Calculated properties

We ran transition-state theory on optB88-vdW//r2SCAN+rVV10 on bis(2,4-dimethylpentadienyl)ruthenium adsorbed on a full inhibitor layer of acetylacetone (enol) (bound by Hacac + NH2* → C5H7O2* + NH3; 3.4 per nm²), less one molecule per cell, on amorphous Si3N4 film surface with NH2 and NH site densities of 4.3 and 4.3 nm⁻², respectively (lateral cell area: 1.16 nm²) (remark: not checked against measurements; one patch of a glass that a learned potential made; the slab has a lower form; with estimated vibrations) and found that its activation energy of non-dissociative desorption at 250 °C (Arrhenius) is 1.06 eV, its base-10 logarithm of the rate constant for desorption of the intact molecule in s⁻¹ at 150 °C is 6.2, its base-10 logarithm of the rate constant for desorption of the intact molecule in s⁻¹ at 250 °C is 8.7 and its base-10 logarithm of the rate constant for desorption of the intact molecule in s⁻¹ at 350 °C is 10.3.
We ran B2GP-PLYP-D3(BJ)//ωB97X-D3(BJ) on the gas-phase dissociative ionization e⁻ + SnMe3(NH2) → SnMe3 + NH2⁺ + 2 e⁻ (remark: not checked against measurements) and found that its thermochemical threshold E_th(0 K) is 14.36 eV.
When nickel at the symmetric [1-10] tilt boundary Σ3 (112) of fcc copper (dopant on Cu site, 3.19 dopant atoms/nm²) is calculated with r²SCAN (remark: the solute's site lies off the boundary plane), the minimum Ni–Cu separation is 2.40 Å, the Bader charge on the nickel solute is -0.11 e and the expansion normal to the boundary relative to the clean boundary is -0.02 Å.
When adsorbed CHICO on Ru(0001) is calculated with rev-vdW-DF2 (remark: this method missed its lab check on binding energies; some starts fell apart, so it may be short-lived), the ΔG of adsorption at 200 °C and a pressure of 10 Pa, harmonic adsorbate model is -1.89 eV, the ΔG of adsorption at 300 °C and a pressure of 10 Pa, harmonic adsorbate model is -1.60 eV and the ΔG of adsorption at 400 °C and a pressure of 10 Pa, harmonic adsorbate model is -1.31 eV.
When the reaction Cr* + BCl3(g) → [1 B in Cr's place]* + CrCl3(g) at a top Cr atom (originally bonded to 5 O) on clean Cr2O3(01-12) (lateral cell area of 1.32 nm²) is calculated with ωB97M-V//r2SCAN+rVV10 (remark: not checked against measurements), the reaction energy of the conversion is 1.29 eV.
We ran HSE on substitutional F_O in the a-SiO2-based stack between Ru(0001) electrodes, O excess 1.1 nm⁻² (in a-SiO2, 4.6 Å from the outermost atomic plane of the electrode at interface 1, coordinated by 2 Si, 10.5×10¹³ cm⁻²) (remark: one site in one model; includes a wider rearrangement of the stack; includes a false magnetism of the electrode; far spins add noise; not checked against measurements) and found that its defect formation energy, E_F set by the metal electrode, μ from the total energies of the F2 and O2 molecules is 1.71 eV.
When Al(N(CH3)2)(acac)* → Al(N(CH3)2)* + acac* on Al/Co-terminated CoAl(110) (acac: acetylacetonate) is calculated with r2SCAN+rVV10//rev-vdW-DF2 (remark: this method puts whole depositions too far uphill; the slab's lower magnetic state isn't used), the reaction energy for separately adsorbed reactants and products is 0.41 eV.
We ran HSE06 on r2SCAN geometries on an In atom (bonded to 6 O; 3.61 Å from the defect) at interstitial H (charge +1; as a hydroxyl; nearest metals In at 2.4 Å, In at 2.6 Å, In at 2.7 Å, In at 2.7 Å and Ga at 2.9 Å) in amorphous In-Ga mixed oxide with a molar In-to-Ga ratio of 2:1 (remark: such values missed their lab check, which had only other elements; a learned potential made the glass) and found that its QCC C_Q for In-115 is -174 MHz.